Calculated properties

Calculations on a Hf monomer on the bare TiN(111) surface with Ti termination with rev-vdW-DF2 (remark: the same calculation in r2SCAN+rVV10 missed its lab check on metal adatoms; the program warned about an electronic state) yield an adsorption energy from the free atom (negative if bound) of -5.342 eV.
With PBEsol, we obtain for a single Co adatom on one layer of pseudomorphic Pd on Cu(100) (remark: the same calculation in r2SCAN+rVV10 missed its lab check on metal adatoms; the adatom is partly embedded, or the surface buckles under it; the added element's arrangement is assumed) an adsorption energy from the free atom (negative if bound) of -4.260 eV.